Sn at the Nb position (Sn(Nb)) (5-fold site) in tetragonal BaNb4O6 [P4/mmm, No. 123] (1 in every 16 substituted) was studied in HSE06, where its ΔE_sub equals 3.55 eV.
Ir substituting for Ga in FeCo2Ga [Fm-3m] (1 in 8) was studied in r2SCAN+rVV10, where its ΔE_sub equals 0.73 eV.
Within r2SCAN, Fe substituting for Al in Ta2MoAlN2 [P4/nmm] (1 in 8) (remark: doubtful) is found to have a ΔE_sub of -0.42 eV.
Within PBEsol, Li at the Cu position (Li(Cu)) (site 5 of 5) in monoclinic NiCu8Al3 [C2, No. 5] (1 in every 32 substituted) is found to have a ΔE_sub of 0.11 eV.
Within HSE06, Sc substituting for Al in PdAl2 [Fm-3m] (1 in 16) (remark: doubtful: it includes the strain energy of another functional's geometry) is found to have a ΔE_sub of 0.07 eV.
Within PET-MAD-S 1.6 (machine-learned potential), C at the Si position (C(Si)) in trigonal Ge5Si [P31m, No. 157] (1 in every 6 substituted) is found to have a ΔE_sub of 1.97 eV.
Within r2SCAN-L, Pb at the Tl position (Pb(Tl)) (next to 2 At and 4 Br) in orthorhombic Tl4Br3At [Cmmm, No. 65] (1 in every 16 substituted) (remark: doubtful: it includes the strain energy of another functional's geometry) is found to have a ΔE_sub of 1.40 eV.
S at the N position (S(N)) in monoclinic InAl2NAs2 [Cm, No. 8] (1 in every 6 substituted) was studied in r2SCAN, where its ΔE_sub equals -0.59 eV.
Within PBEsol, Mg at the Ti position (Mg(Ti)) in B11 TiAg (1 in every 16 substituted) (remark: doubtful) is found to have a ΔE_sub of 0.76 eV.
Within mBEEF, In at the Bi position (In(Bi)) in hexagonal LaNiBi [P63/mmc, No. 194] (1 in every 12 substituted) (remark: doubtful: it includes the strain energy of another functional's geometry) is found to have a ΔE_sub of 1.07 eV.
Fe at the Cu position (Fe(Cu)) (next to 10 Cu and 2 In) in cubic Cu7In [Fm-3m, No. 225] (1 in every 28 substituted) was studied in PBEsol, where its ΔE_sub equals 0.68 eV.
Within r2SCAN, a substitutional Ag atom (Ag(Fe)) in γ-iron (1 in every 27 substituted) is found to have a ΔE_sub of 1.13 eV.
Within PBEsol, Na substituting for Rb in RbCN5O2 [P1] (1 in 4) (remark: doubtful: it relaxed to a cell whose proportions differ from the given one's by over 8%) is found to have a ΔE_sub of 0.66 eV.
Within r2SCAN, Pt substituting for Ni in Ni3In2Se2 [R-3m] (1 in 12) is found to have a ΔE_sub of -0.27 eV.
Pt at the In position (Pt(In)) in hexagonal yttrium indium oxide [P63cm, No. 185] (1 in every 6 substituted) was studied in r2SCAN+rVV10 (remark: doubtful: it includes the strain energy of another functional's geometry), where its ΔE_sub equals 4.63 eV.
Within r2SCAN, P at the S position (P(S)) (site 1 of 2) in monoclinic Cu2CdSiS3Te [Cm, No. 8] (1 in every 12 substituted) is found to have a ΔE_sub of 1.29 eV.
Pd at the Ni position (Pd(Ni)) (site 3 of 3) in hexagonal WNi7 [P-6m2, No. 187] (1 in every 21 substituted) was studied in HSE06 (remark: doubtful: a missing or small moment may come from starting with too little spin, or none), where its ΔE_sub equals -0.06 eV.
Within vdW-DF3-opt1, Nb at the Ti position (Nb(Ti)) in orthorhombic TiNi2Cu [Pmmn, No. 59] (1 in every 8 substituted) (remark: doubtful: it includes the strain energy of another functional's geometry) is found to have a ΔE_sub of 0.60 eV.
Within r2SCAN+SOC, In substituting for Pb in Pb2TiNbO6 [Fm-3m] (1 in 8) is found to have a ΔE_sub of -0.37 eV.
Within r2SCAN, Ag at the Zn position (Ag(Zn)) (site 1 of 4) in monoclinic Hg3Zn4Te7 [Cm, No. 8] (1 in every 12 substituted) is found to have a ΔE_sub of 1.16 eV.
Within r2SCAN, Na at the Mn position (Na(Mn)) in hexagonal Mn3Ge [P63/mmc, No. 194] (1 in every 18 substituted) is found to have a ΔE_sub of 1.11 eV.
Within r2SCAN+SOC, Pb at the Al position (Pb(Al)) (next to 5 Al, 4 Co and 1 Sc) in orthorhombic ScCo4Al8 [Immm, No. 71] (1 in every 16 substituted) (remark: doubtful: it includes the strain energy of another functional's geometry) is found to have a ΔE_sub of 2.03 eV.
Sr substituting for Ca in Ca2PtNi3 [R-3m] (1 in 8) was studied in MACE-MPA-0 (machine-learned potential), where its ΔE_sub equals 0.57 eV.
Within HSE06, Cd at the Ga position (Cd(Ga)) in chalcopyrite silver gallium selenide [I-42d, No. 122] (1 in every 10 substituted) (remark: doubtful: it includes the strain energy of another functional's geometry) is found to have a ΔE_sub of 1.43 eV.